formula	symmetry	case	method	remark	result	lab value
WCl5 adsorbate on a clean TiO2(101) substrate (anatase phase)	-	coverage 0.86 per nm², intact	r²SCAN+rVV10	-	net Bader charge on the adsorbate -0.21 e; vacuum level shift on adsorption 0.62 eV; magnitude of the adsorbate's Hirshfeld spin moment 1.00 μB	-
aqueous-phase reaction of OH⁻ with SiH(SiH3)2-SiH3 (Si cluster model) that breaks the Si-Si bond	-	3 further explicit waters, etchant at 1 mol/L, associative path	ωB97M-V/C-PCM//B3LYP-D4	this method missed its lab check; the change with temperature is unreliable	log10 of the Eyring rate per bond in s⁻¹ (80 °C, 1 mol/L of etchant) 3.0	-
amorphous Si3N4 with 4.3 NH2 and 4.3 NH per nm²	-	reacted C2H4 (inserted into a surface Si-N bond), coverage 0.86 per nm²	r²SCAN on r²SCAN+rVV10 geometries	one small patch, and a learned potential made the glass; the surface is metastable, as it has a lower form; other products may be lower	shift of the vacuum level by the adsorbate (relative to the adsorbate-free surface) -0.05 eV	-
hydroxylated monoclinic ZrO2(-111) with 4.5 bridging OH nm⁻²	-	reaction O-H* + RuO4 → O-RuO3(OH)*, 1.33 nm² cell	optB88-vdW//r²SCAN+rVV10	not checked against measurements; other bonds change too	reaction energy (from the separated reactants to the adsorbed products) -1.06 eV	-
reaction Rh(cod)(Cp)* + H* → Rh(cod)* + CpH* on Rh(211)	-	cod: 1,5-cyclooctadiene	RPBE//rev-vdW-DF2	this method puts whole depositions too far uphill	reaction energy (each species adsorbed separately) -2.21 eV	-
gas-phase reaction InHCl2 → InHCl + Cl	-	-	a collision-limit estimate on ωB97M(2)//PBE0-D3(BJ)	not checked against measurements	log10 of an upper bound on the high-pressure rate constant in s⁻¹ (200 °C) -25.6; log10 of an upper bound on the high-pressure rate constant in s⁻¹ (300 °C) -18.2; log10 of an upper bound on the high-pressure rate constant in s⁻¹ (400 °C) -13.0	-
one Hf atom on free-standing graphene with a 21.8° tilt boundary of pentagons and heptagons	-	-	RPBE on r²SCAN+rVV10 geometries	the same calculation in r2SCAN+rVV10 missed its lab check	binding energy (at its deepest site, against the free atom, positive if bound) 1.89 eV; energy relative to the free atom (at the transition state for passing through) 1.92 eV; energy relative to an adatom on the pristine sheet (at its deepest site) -1.01 eV; energy relative to an adatom on the pristine sheet (at the transition state for passing through) 2.81 eV	-
interstitial C at the (011) twin boundary in MnP-type NiSi	-	one solute atom per 0.66 nm²	PBEsol	not checked against measurements	segregation energy from an interstitial site in bulk NiSi (negative if bound) (most stable site) -0.66 eV	-
the reaction Al(N(CH3)2)(EtCp)* → Al(EtCp)* + N(CH3)2* on Al/Ir-terminated IrAl(110)	-	-	harmonic transition-state theory on RPBE//rev-vdW-DF2	the barrier may be far too high, as the path may not begin at the reactant's lowest pose	log10 of the forward rate constant in s⁻¹ (200 °C) 3.6; log10 of the forward rate constant in s⁻¹ (300 °C) 5.3; log10 of the forward rate constant in s⁻¹ (400 °C) 6.5; log10 of the backward rate constant in s⁻¹ (300 °C, per site at unit coverages) 5.5	-
wurtzite GaN	#186	Sc_Ga-v_Ga pair, net spin 2 μB at charge -1 and 1 μB at charge -2	HSE06	-	transition level above valence band (-1/-2) 1.80 eV; transition level below conduction band (-1/-2) 1.41 eV	-
a-Al2O3 with an OH site density of 7.2 sites/nm²	-	reaction acetone → C3H5O* + H* (as an enolate), 1.11 nm² cell	optB88-vdW//r²SCAN+rVV10	r2SCAN+rVV10 missed its lab check on barriers; a lower path may exist; includes a surface proton's move; one patch of a glass that a learned potential made; other bonds change too; the slab has a lower form	activation barrier (from the adsorbed state) 1.13 eV	-
Si(100)(2×1)-Br, one Br atop each dimer atom	-	etch step (*Si)2SiBr2 + HBr(g) → (*Si)SiBr3 + *SiH (HBr breaking the Si-Si back bond; once the site has reacted with 1 Br2), 1.18 nm² cell	r²SCAN+rVV10	not checked against measurements; includes the strain of a crowded layer; one ligand starts as a bridge to another atom	adsorption energy before reaction (negative if bound) -0.24 eV	-
unsupported 6-cation-layer (001) slab cleaved from ferroelectric o-Hf0.5Zr0.5O2 (Pca21)	-	polar axis c, Hf and Zr in alternate planes, 1×2 cell, with 1 × (OH⁻ added on the positive face and H⁺ added on the negative face) per 53 Å² cell	r²SCAN+rVV10	not checked against measurements	change from the bulk in the spacing between cation layers 1 and 2 (counted from the polarization's positive face) -2.0 %; change from the bulk in the spacing between cation layers 2 and 3 (counted from the polarization's positive face) 1.4 %; change from the bulk in the spacing between cation layers 3 and 4 (counted from the polarization's positive face) 0.5 %; change from the bulk in the spacing between cation layers 4 and 5 (counted from the polarization's positive face) 2.0 %; change from the bulk in the spacing between cation layers 5 and 6 (counted from the polarization's positive face) 0.1 %	-
Ti(NH3)I2(ads) → Ti(NH2)I2(ads) + H(ads) on TiN(100) with mixed N/Ti termination	-	-	r²SCAN+rVV10//rev-vdW-DF2	the same calculation in rev-vdW-DF2 missed its lab check	activation barrier from the adsorbed reactant 0.56 eV	-
beta-Ga2O3	C2/m	interstitial N, charge +3	r²SCAN	metastable, as the same atoms form a lower defect	Bader charge of O (mean over 3 atoms 1.4 Å from the defect's centre) -0.83 e; Bader charge of Ga (mean over 2 atoms 2.3 Å from the defect's centre) 1.93 e; Bader charge of O (one atom 2.6 Å from the defect's centre) -1.27 e; Bader charge of Ga (one atom 2.7 Å from the defect's centre) 1.99 e; Bader charge of O (mean over 2 atoms 2.7 Å from the defect's centre) -1.29 e; Bader charge of Ga (one atom 2.8 Å from the defect's centre) 1.91 e	-
the gas-phase dissociative ionization e⁻ + MnH(CO)3 → Mn(CO)3⁺ + H + 2 e⁻	-	-	B2GP-PLYP-D3(BJ)//ωB97X-D3(BJ)	not checked against measurements; a ground state's spin is unsure; spin-contaminated	thermochemical threshold energy at 0 K 9.13 eV	-
C40 NbSi2	-	-	r²SCAN	-	lattice constant a 4.7945 Å; lattice constant c 6.5815 Å	a = 4.797, c = 6.592 Å (CrSi2 type)
unsupported 4-cation-layer HfO2 (001) slab cleaved from the tetragonal P42/nmc phase	-	indexed on a 3.6 × 3.6 × 5.2 Å cell, in-plane lattice relaxed, with areas as cut, bare	r²SCAN+rVV10	not checked against measurements; the film left that phase as it relaxed, and what it became depends on the search	effective coordination number in cation layer 1 (counted from the surface, mean of both faces) 5.2; effective coordination number in cation layer 2 (counted from the surface, mean of both faces) 6.3	-
1T-HfTe2	P-3m1	r2SCAN structure	LAK + Boltzmann transport with a constant mean free path	not checked against measurements; without dispersion, so weakly bound layers or chains may lie too far apart; its Fermi surface is small, so slight doping could change this greatly; it has a gap, or nearly one, in some functional, so may be no metal; the lattice has imaginary phonons at 295 K in one or more functionals	transverse orbital magnetoresistance Δρ/ρ (averaged over three axes, with field times mean free path at 100 T nm) 6.9 %; transverse orbital magnetoresistance Δρ/ρ (averaged over three axes, with field times mean free path at 1000 T nm) 270 %; longitudinal orbital magnetoresistance Δρ/ρ (averaged over three axes, with field times mean free path at 100 T nm) 1.6 %; longitudinal orbital magnetoresistance Δρ/ρ (averaged over three axes, with field times mean free path at 1000 T nm) 22 %	-
C	Fd-3m	B on C's site next to a vacancy of C, in its lowest form at each charge	r²SCAN	-	transition level above valence band (0/-1) 1.39 eV; pressure coefficient of the transition level's height above the valence band (0/-1) -2 meV/GPa; pressure coefficient of the transition level's depth below the conduction band (0/-1) 7 meV/GPa	-
zinc-blende GaAs	-	Si_As-Si_Ga pair, charge 0, C3v symmetry, atom: one of the defect's two Si, with 1 Si and 3 Ga as neighbours	r²SCAN	-	single-atom (Einstein) wavenumber (stiffest axis, with all other atoms held) 351 cm-1; single-atom (Einstein) wavenumber (middle axis, with all other atoms held) 349 cm-1; single-atom (Einstein) wavenumber (softest axis, with all other atoms held) 349 cm-1	-
clean AlAs (110)	-	reaction AsH2C(CH3)3(g) → AsHC(CH3)3* + H* (dissociative adsorption; AsHC(CH3)3 goes to the Al atom and H to the As atom) at two bonded surface atoms (bare Al and bare As), 1.36 nm² cell	HSE06-D3(BJ)//r²SCAN+rVV10	not checked against measurements	adsorption energy before reaction (negative if bound) -1.42 eV; reaction energy (from the separated reactants to the product) -1.06 eV	-
Mo(CH2CHCH2)Cp(CO) adsorbed on Mo(110)	-	-	r²SCAN+rVV10//rev-vdW-DF2	the same calculation in rev-vdW-DF2 missed its lab check; some starts fell apart, so it may be short-lived	formation energy (against Mo(s), CH4(g), H2O(g) and H2(g)) 7.40 eV	-
pair of neutral C and Y atoms in vacuum	-	lowest electronic state found, head-on collision, by centre-of-mass energy	scalar-relativistic ωB97M-V	not checked against measurements	distance of closest approach (at 1 eV) 1.433 Å; distance of closest approach (at 3 eV) 1.364 Å; distance of closest approach (at 10 eV) 1.221 Å; distance of closest approach (at 30 eV) 1.041 Å; distance of closest approach (at 100 eV) 0.818 Å; distance of closest approach (at 300 eV) 0.603 Å	-